{"formula": "Pd₆CaAs₄", "sg": "P6̄m2", "case": "neutral Pd vacancy (11-fold site), 33-atom supercell, elemental reference states", "xc": "r²SCAN+D3(BJ)", "remark": "doubtful: it includes the strain energy of another functional's geometry", "formation energy [eV]": 1.13}